Computed values

DFT-LDA gives the (010) facet of La2Cu2O5 [No. 55] (slab thickness = 15.6 Å) (remark: doubtful: it includes the strain energy of another functional's geometry) a surface energy of 0.86 J/m2.
r²SCAN+SOC predicts that a neutral missing Ga atom (v_Ga) in Ru2GaP [No. 123] (relative to the pure elements, supercell of 32 atoms) (remark: doubtful: it includes the strain energy of another functional's geometry) has a formation energy of 1.25 eV.
DFT (PBEsol) predicts that AuCoS2 [No. 194] has a lowest optical phonon at the zone centre (negative if imaginary) of 42.58 cm⁻¹.
HSEsol predicts that the (101) facet of SrRuGa [No. 129] (slab thickness = 7.5 Å) has a work function of 3.64 eV.